DFT results

Q: What does MACE-MPA-0+D3(BJ) (machine-learned potential) give for PtS4Se2Zr2 in P3m1, no. 156?
A: The cell volume per atom is 21.8 Å^3/atom.